compound & system & theory & remark & Bader charge on Rh in the ground state [e] & Bader charge of Rh with the core hole (hole charge included) [e] \\
\hline
bare Rh(111) & surface Rh atom (bonded to 9 Rh, and to C and S of the adsorbate; 0.2 Å above the adsorbate-free surface's top heavy atom) beside reacted thiophene (rearranged), coverage 1.01 per nm² & r2SCAN on r2SCAN+rVV10 geometries & other products may be lower & 0.12 & -0.01 \\